one Ar atom on free-standing graphene with a 21.8° tilt boundary of pentagons and heptagons | r2SCAN+rVV10 (remark: r2SCAN+rVV10 missed its lab check on the few such cases measured) | energy of the physisorbed state relative to the separated adsorbate and surface -0.105 eV
one H2 molecule on free-standing graphene with a divacancy whose 4 rim atoms are replaced by N | r2SCAN+rVV10 (remark: r2SCAN+rVV10 missed its lab check on the few such cases measured; the molecule can also react with the sheet) | energy of the physisorbed state relative to the separated adsorbate and surface -0.104 eV
atomic Cl on the stepped Mo(321) surface, Cl at its most stable site, 1.8 atoms/nm² | rev-vdW-DF2 (remark: this method missed its lab check on pure metals) | adsorption energy (Cl taken from gaseous HCl minus ½ H2, negative if exothermic) -2.41 eV
one He atom on free-standing monolayer 1H-MoS2 with two S vacancies, one in each face and as close as they can be | rev-vdW-DF2 on r2SCAN+rVV10 geometries (remark: r2SCAN+rVV10 missed its lab check on the few such cases measured) | energy of the physisorbed state relative to the separated adsorbate and surface -0.025 eV
TMA on the clean TiC(100) surface, 0.82 intact molecules per nm² | vdW-DF2 (remark: the same calculation in r2SCAN+rVV10 missed its lab check) | binding energy relative to ½ Al2Me6(g) (negative = more stable than the free dimer) -0.86 eV
AlMe3 adsorbed on Si0.5Ge0.5(100), with OH on each dimer's Si and H on its Ge, on alternate sides of the row, 0.82 intact molecules per nm² | ωB97M-V//r2SCAN+rVV10 (remark: not checked against measurements; one random arrangement of the alloy; at best metastable, as a reacted form is lower in r2SCAN+rVV10) | binding energy relative to ½ Al2Me6(g) (negative = more stable than the free dimer) -0.95 eV
AlMe3 adsorbed on bare anatase TiO2(101), 0.86 intact molecules per nm² | ωB97M-V//r2SCAN+rVV10 (remark: not checked against measurements) | binding energy relative to ½ Al2Me6(g) (negative = more stable than the free dimer) -1.11 eV
(CH3)2AlCl adsorbed on unterminated NiAl(110), 1.08 intact molecules per nm² | r2SCAN+rVV10 (remark: this method missed its lab check) | Ead with ½ E([AlMe2Cl]2) as the gas-phase reference -0.55 eV
clean (10-10) surface of GaN, reaction InCH3(g) → InCH3* (adsorption of a growth species), surface supercell of 1.32 nm² | RPBE//r2SCAN+rVV10 (remark: not checked against measurements) | energy of the adsorbed system relative to the separated surface and adsorbate -1.44 eV
AlMe2Cl adsorbed on bare monoclinic HfO2(001), coverage 0.95 per nm², intact | HSE06-D3//r2SCAN+rVV10 (remark: not checked against measurements; the surface is metastable, as it has a lower form; a bond of the surface opens) | Ead with ½ E([AlMe2Cl]2) as the gas-phase reference -2.85 eV
AlMe3 adsorbed on Si(110) with one H on each top Si atom, 0.80 intact molecules per nm² | r2SCAN+rVV10 (remark: not checked against measurements) | binding energy relative to ½ Al2Me6(g) (negative = more stable than the free dimer) 0.11 eV
clean arsenic-terminated silicon (001) surface, 2×1, reaction GaCl(g) → GaCl* (adsorption of a growth species), surface supercell of 2.36 nm² | HSE06-D3(BJ)//r2SCAN+rVV10 (remark: not checked against measurements; its electronic state is in doubt) | energy of the adsorbed system relative to the separated surface and adsorbate -0.81 eV